DFT results

NaAgO (space group I4/mmm)
functional: BSE on r2SCAN
O K-edge XLD: 1.366 Mb
BSE core-exciton binding energy of the first O K-edge peak: 0.3 eV

Ba2OTe (space group P4/nmm)
functional: BSE on r2SCAN
O K-edge XLD: 0.53 Mb
BSE core-exciton binding energy of the first O K-edge peak: -2.5 eV

Al4TiO8 (space group C2/m)
functional: BSE on r2SCAN
O K-edge XLD: 1.13 Mb
BSE core-exciton binding energy of the first O K-edge peak: -4.4 eV

PbGa2O4 (space group Ama2)
functional: BSE on r2SCAN
O K-edge XLD: 1.78 Mb
BSE core-exciton binding energy of the first O K-edge peak: 0.1 eV

Na4SnO4 (space group P-1)
functional: BSE on r2SCAN
O K-edge XLD: 3.24 Mb
BSE core-exciton binding energy of the first O K-edge peak: 1.4 eV

perovskite SrBiO3
functional: BSE on r2SCAN
O K-edge XLD: 2.48 Mb
BSE core-exciton binding energy of the first O K-edge peak: 0.5 eV

PbZrO4 (space group I4_1/a)
functional: BSE on r2SCAN
O K-edge XLD: 0.68 Mb
BSE core-exciton binding energy of the first O K-edge peak: 0.6 eV

AuIn3O6 (space group C2/m)
functional: BSE on r2SCAN
O K-edge XLD: 2.03 Mb
BSE core-exciton binding energy of the first O K-edge peak: 0.8 eV

SrPt3O6 (space group Cmmm)
functional: BSE on r2SCAN
O K-edge XLD: 4.52 Mb
BSE core-exciton binding energy of the first O K-edge peak: 0.0 eV

Ca2Ga2SiO6(OH)2 (space group I-42m)
functional: BSE on r2SCAN
O K-edge XLD: 0.38 Mb
BSE core-exciton binding energy of the first O K-edge peak: -1.2 eV

Zn2BeO3 (space group Imm2)
functional: BSE on r2SCAN
O K-edge XLD: 0.94 Mb
BSE core-exciton binding energy of the first O K-edge peak: -1.8 eV

thortveitite-type In2Ge2O7 (space group C2/m)
functional: BSE on r2SCAN
O K-edge XLD: 1.27 Mb
BSE core-exciton binding energy of the first O K-edge peak: -1.5 eV

Sr3Nb2O8 (space group R-3)
functional: BSE on r2SCAN
O K-edge XLD: 1.10 Mb
BSE core-exciton binding energy of the first O K-edge peak: 2.4 eV

CaSiO3-walstromite
functional: BSE on r2SCAN
O K-edge XLD: 2.18 Mb
BSE core-exciton binding energy of the first O K-edge peak: 0.3 eV

monazite-type YPO4
functional: BSE on r2SCAN
O K-edge XLD: 1.24 Mb
BSE core-exciton binding energy of the first O K-edge peak: 0.4 eV

Dy3BiO4Cl4 (space group Amm2)
functional: BSE on r2SCAN
O K-edge XLD: 2.48 Mb
BSE core-exciton binding energy of the first O K-edge peak: 1.3 eV

Hf3SnO8 (space group P1)
functional: BSE on r2SCAN
O K-edge XLD: 1.91 Mb
BSE core-exciton binding energy of the first O K-edge peak: 0.2 eV

ilmenite-type CaSnO3
functional: BSE on r2SCAN
O K-edge XLD: 1.14 Mb
BSE core-exciton binding energy of the first O K-edge peak: 0.0 eV

cubic ThO2
functional: BSE on r2SCAN
O K-edge XLD: 0.00 Mb
BSE core-exciton binding energy of the first O K-edge peak: 1.1 eV

RbCuO2 (space group Cmcm)
functional: BSE on r2SCAN
O K-edge XLD: 5.34 Mb
BSE core-exciton binding energy of the first O K-edge peak: 2.4 eV

NdP3O9 (space group C222_1)
functional: BSE on r2SCAN
O K-edge XLD: 3.56 Mb
BSE core-exciton binding energy of the first O K-edge peak: 0.5 eV

Pr2SiO4(CN2) (space group P-1)
functional: BSE on r2SCAN
O K-edge XLD: 2.95 Mb
BSE core-exciton binding energy of the first O K-edge peak: -0.5 eV

Sr2CuO2Cl (space group R-3m)
functional: BSE on r2SCAN
O K-edge XLD: 1.72 Mb
BSE core-exciton binding energy of the first O K-edge peak: 1.5 eV

švenekite (CaH4As2O8)
functional: BSE on r2SCAN
O K-edge XLD: 7.86 Mb
BSE core-exciton binding energy of the first O K-edge peak: 2.7 eV